Calculated properties

TiIrSi in Pnma
functional: PBEsol
remark: doubtful: the average over energy may be far from the value at the Fermi level itself, and can even change the other way
near-Fermi-level density of states (DOS, window half-width ≈ 0.4 eV): 0.641 states/eV per atom

delafossite PtCoO₂, (11-20) face, 7.1 Å thick
functional: PBE
near-Fermi-level density of states (DOS, window half-width ≈ 0.2 eV): 0.582 states/eV per atom